With r2SCAN on r2SCAN+rVV10 geometries, we obtain for Sm-for-Hf substitution at the (010)-plane 180° ferroelectric domain wall in o-phase (Pca2_1) Hf0.5Zr0.5O2 (with the tetragonal pattern reversed and the polar layers in register, which is locally Pbca, cations ordered in planes that alternate along c, charge -1, defect at (0, 0, 0) of the non-polar parent's cell, one defect per 53 Å² of wall, wall moving with oxygen crossing the cation plane) (remark: not checked against measurements) an energy barrier for moving the defect-free domain wall over the same wall area of 0.774 eV. Calculations on the reaction HI* + O* → OH* + I* on Al-terminated θ-CuAl2(001) with rev-vdW-DF2 yield an I-H separation at the saddle point for the dissociating bond of 1.72 Å, a length of the forming H-O bond in the transition state of 1.56 Å, an imaginary frequency of the transition state (magnitude, rigid slab) of 66 cm-1, a net charge on the adsorbate at the saddle point (Bader partitioning) of -1.76 e and a ZPE difference between transition state and initial state of -0.01 eV. With detailed balance with unit sticking on rev-vdW-DF2, we obtain for AlClF2/NiAl(110) with mixed Al/Ni termination (remark: this method missed its lab check on binding energies) a lg(k_des/s⁻¹) at T = 200 °C of -2.2, a lg(k_des/s⁻¹) at T = 300 °C of 1.1 and a lg(k_des/s⁻¹) at T = 400 °C of 3.4. With r2SCAN+rVV10, we obtain for bare Al(110) following fluorine adsorption, 2.2 × 10¹⁴ cm⁻² F added (0.90 nm² cell) a ⟨q_Bader⟩, added F, CN_Al = 1 of -0.91 e and an average F-Al distance for added F with 1 bonded Al neighbors of 1.664 Å. Calculations on interstitial hydrogen (H_i) diffusion in silicon-I (path: the lowest for long-range travel, charge -1) with GGA-PBEsol (remark: the same calculation in r2SCAN missed its lab check) yield a lowest principal value of the elastic dipole difference, saddle point minus orientation-averaged ground state (positive = expansive) of -6.0 eV, an intermediate principal value of the saddle-point elastic dipole tensor relative to the orientation-averaged ground state (positive = expansive) of 2.7 eV and a largest eigenvalue of ΔP_ij = P_ij(saddle) − ⟨P_ij(ground state)⟩ averaged over orientations (positive for lattice expansion) of 2.7 eV. Calculations on an N atom (in a molecule with no bond to the surface; bonded to C and N) of intact adsorbed 1,2,4-triazole on CH3-functionalized a-SiO2 with 4.1 Si-CH3 sites per nm² (coverage 0.69 per nm²) with r2SCAN ΔSCF on r2SCAN+rVV10 geometries (remark: its lab check passed, but had no case like this; one small patch, and a learned potential made the glass) yield a N 1s core-level binding energy (CLBE, from the surface's pre-adsorption vacuum level, aligned to one measured peak) of 404.08 eV. With HISS, we obtain for V_O near the a-HfO2/1L-MoS2 interface (4.2 Å into the amorphous HfO2 from interface 1, at a site bonded to 3 Hf, Fermi level at the VBM of monolayer MoS2, against O2 molecules) (remark: one site in one model; not checked against measurements) a formation energy (q = +1) of 3.49 eV and a formation energy (q = 0) of 6.40 eV. With HISS, we obtain for the Si_Ga-V_As complex in zinc-blende gallium arsenide (net spin 0 μB at charge 0 and 1 μB at charge -1) (remark: the same atoms are lower as another defect; such values missed their lab check) a vertical optical ionization energy, electron to the conduction band, initial charge state -1 of 0.75 eV and an E_em for hole capture at q = -1 (vertical, if radiative) of 0.97 eV. With LAK on r2SCAN geometries, we obtain for 4H-SiC (P63mc) with As on 1.56% of the Si sites (7.6×10²⁰ cm⁻³) (periodic array of neutral dopants, site beside 4 C (quasi-cubic), at the undoped r2SCAN lattice, site symmetry 3m, no spin-orbit coupling) (remark: the same calculation in HSE06 missed its lab check; another form is close in energy, and other methods may prefer it) a computed E_g(doped) − E_g(undoped), taken between host-like band edges of -0.044 eV. With r2SCAN+rVV10, we obtain for interstitial C inside the layer in free-standing monolayer 2H-MoTe2 (remark: not checked against measurements) a binding energy of the free neutral atom to the sheet (positive if bound) of 4.98 eV. Calculations on Al(iPr-amd)I adsorbed on Al/Co-terminated CoAl(110) (iPr-amd: N,N'-diisopropylacetamidinate) with r2SCAN+rVV10//rev-vdW-DF2 (remark: the same calculation in rev-vdW-DF2 missed its lab check; a bond is so stretched that an adsorbate may be little more than its pieces; some starts fell apart, so it may be short-lived; the slab's lower magnetic state isn't used) yield a ΔE_f (vs. Al(s), CH4(g), NH3(g), HI(g), H2(g)) of 2.03 eV. With HSE06 on r2SCAN geometries, we obtain for an extra Li atom in borosilicate glass with four B to 15 Si (charge 0, mean over cells' lowest sites) (remark: not checked against measurements; the glass is a bond-switching model; charge or spin leaves the guest in some cells) an E_sol vs. isolated Li atom of -0.86 eV. Calculations on an O atom (bonded to 1 Ga and 2 Zn; 1.86 Å from the defect) at interstitial H (charge +1; as a hydroxyl; nearest metals Ga at 2.3 Å, Zn at 2.6 Å, Ga at 2.7 Å, Zn at 2.9 Å and Zn at 3.1 Å) in a-GaZnO (Ga:Zn = 1:5) with r2SCAN meta-GGA (remark: such values missed their lab check; a learned potential made the glass; the sign means little, as η is near 1) yield a ¹⁷O quadrupolar coupling constant C_Q of 3.58 MHz and a quadrupole asymmetry parameter η of 0.96. Calculations on an O atom (neighbours Ga at 1.81 Å (which has 5 O), Zn at 1.93 Å (4 O), Zn at 1.96 Å (4 O); 3.48 Å from the defect) at an O vacancy holding one H (charge +1; as H on metal; the missing O was bonded to 1 Ga and 3 Zn; nearest metals Ga at 1.9 Å, Zn at 2.1 Å, Zn at 2.7 Å, Zn at 3.3 Å and Zn at 3.4 Å) in low-density amorphous InGaZnO4 (5.53 g/cm³) with r2SCAN meta-GGA (remark: such values missed their lab check; a learned potential made the glass) yield a ¹⁷O quadrupolar coupling constant C_Q of -3.52 MHz and a quadrupole asymmetry parameter η of 0.85. Calculations on the gas-phase protolysis PtCl2(CO)2 + CH3OH → Pt(CH3O)Cl(CO)2 + HCl with CCSD(T)//ωB97X-D3(BJ) (remark: the same calculation in ωB97M-V missed its lab check on transition metals' reaction enthalpies) yield a reaction enthalpy ΔH_r (298 K) of 68.9 kJ mol⁻¹. With B3LYP-D4/C-PCM, we obtain for the first transition state in the aqueous cleavage of the Si-O bond of Si(OH)F2-OSi(OH)3 (a cluster model of SiO2) by acid hydrolysis with H3O⁺ (3 further explicit waters, etchant at 1 mol/L, associative path; at this point: Si-O forms) a r(Si–O_leaving) of 1.599 Å, a magnitude of the imaginary vibrational frequency of 65 cm-1, a forming Si–O bond distance of 2.574 Å and an angle between the forming bond and the leaving-group bond of 78 °.